{"formula": "amorphous-phase InGaZnO4", "case": "In atom (bonded to 6 O; 3.24 Å from the defect) at interstitial H (charge -1; as a hydroxyl; nearest metals Zn at 2.3 Å, Ga at 2.5 Å, Zn at 2.8 Å, Ga at 2.9 Å and Ga at 3.2 Å)", "xc": "r2SCAN", "remark": "such values missed their lab check, which had only other elements; a learned potential made the glass; it may ionize in a larger cell; metals trap two of the electrons, and in HSE06 such forms are almost never as stable as charge +1; includes a lasting rearrangement of the glass", "¹¹⁵In quadrupole coupling C_Q (eQV_zz/h) [MHz]": 232, "electric field gradient asymmetry parameter": 0.32}